- Ag7Zn(P2O7)4 in C2: r2SCAN volume 12 Å³/atom